[GGA-PBE] Nb2CN in P3m1: N(E) within ~0.2 eV of EF = 0.678 states/eV per atom
[GGA-PBE] TaIrSi2 in Pmn21: N(E) within ~0.2 eV of EF = 0.401 states/eV per atom